DFT results

hydroxylated α-Al2O3(0001) slab bearing 15.3 bridging OH per square nanometer of surface, band of the O-H stretch of hydrogen-bonded OH bonded to two Al (one mode per cell) at the reacting site before the step O-H* + MoF6 → O-MoF5* + HF, 1.4 nm² supercell / r2SCAN+rVV10 / average length of the stretching bonds: 0.973 Å / interatomic force constant along the bond axis, from the Cartesian Hessian: 43.7 eV/Å² / H···O H-bond distance: 2.08 Å
OH-terminated α-cristobalite SiO2(101) with 4.9 single Si-OH groups per nm², band of the O-H stretch of OH bonded to Si (2 modes per cell) at the reacting site before the step O-H* + Ru(EtCp)(dmpd) → O-Ru(EtCp)* + Hdmpd (dmpd = 2,4-dimethylpentadienyl), 1.6 nm² supercell / PBEsol / average length of the stretching bonds: 0.979 Å